Crystal & Symmetry & Case & Functional & Result \\
\hline
ordered GaP₀.₂₅As₀.₅Sb₀.₂₅ & R3m & +3% biaxial strain parallel to (0001) & GGA-PBEsol & energy relative to the unstrained structure 17.71 meV atom⁻¹; average in-plane normal stress (+ tensile, − compressive) 3.929 GPa \\
HfTaSi & Pnma & on the lattice of HfMoSi & GGA-PBE & electronic DOS in a window of about ±0.4 eV centered on the Fermi energy 0.498 states/eV per atom \\